First-principles data

DFT-r2SCAN gives the (310) surface of Nb3MoBS4 in I4/mcm a surface formation energy of 0.0 J m-2.